Calculated properties

chalcopyrite copper aluminum disulfide, As$_{\mathrm{Cu}}$, 1 in 10 by MACE-MPA-0+D3(BJ) (machine-learned potential) -> energy of substitution 2.78 eV
Hf$_{2}$ZrS$_{4}$Se$_{2}$ (space group P1), Sc$_{\mathrm{Zr}}$, 1 in 4 by BEEF-vdW (remark: doubtful: it relaxed to a cell whose proportions differ from the given one's by over 8%) -> energy of substitution 0.22 eV